Calculated properties

crystal & space group & functional & result \\
\hline
Au₂Ir₄B₃ & Amm2 & r²SCAN & Ir 5d partial density of states at the Fermi level per eV per Ir atom 0.45; Au 5d partial density of states at the Fermi level per eV per Au atom 0.11; B 2p partial density of states at the Fermi level per eV per B atom 0.11 \\
Sn₃InPd₄La₂ & P-4m2 & r²SCAN & La 5d partial density of states at the Fermi level per eV per La atom 0.92; La 4f partial density of states at the Fermi level per eV per La atom 0.094; Pd 4d partial density of states at the Fermi level per eV per Pd atom 0.27; In 5s partial density of states at the Fermi level per eV per In atom 0.042; In 5p partial density of states at the Fermi level per eV per In atom 0.51; Sn 5s partial density of states at the Fermi level per eV per Sn atom 0.035 \\
RuSc₃Ge₃ & C2/m & r²SCAN & Sc 3d partial density of states at the Fermi level per eV per Sc atom 0.56; Ru 4d partial density of states at the Fermi level per eV per Ru atom 0.46; Ge 4s partial density of states at the Fermi level per eV per Ge atom 0.012; Ge 4p partial density of states at the Fermi level per eV per Ge atom 0.17 \\
AlMgCa₃ & Pm-3m & r²SCAN & Ca 3d partial density of states at the Fermi level per eV per Ca atom 0.54; Al 3p partial density of states at the Fermi level per eV per Al atom 0.61 \\
Sr4P3 & I-43d & r2SCAN+rVV10 & Sr 4d partial density of states at the Fermi level per eV per Sr atom 0.31; P 3p partial density of states at the Fermi level per eV per P atom 1.68 \\
AuNbTa₃ & P-1 & r²SCAN & Ta 5d partial density of states at the Fermi level per eV per Ta atom 0.90; Nb 4d partial density of states at the Fermi level per eV per Nb atom 0.92; Au 5d partial density of states at the Fermi level per eV per Au atom 0.21 \\
InSe₂ & Cmcm & r²SCAN & In 5s partial density of states at the Fermi level per eV per In atom 0.002; In 5p partial density of states at the Fermi level per eV per In atom 0.008; Se 4p partial density of states at the Fermi level per eV per Se atom 0.23 \\
FeTiAs & P4/nmm & r²SCAN & Ti 3d partial density of states at the Fermi level per eV per Ti atom 0.46; Fe 3d partial density of states at the Fermi level per eV per Fe atom 0.23; As 4s partial density of states at the Fermi level per eV per As atom 0.006; As 4p partial density of states at the Fermi level per eV per As atom 0.039 \\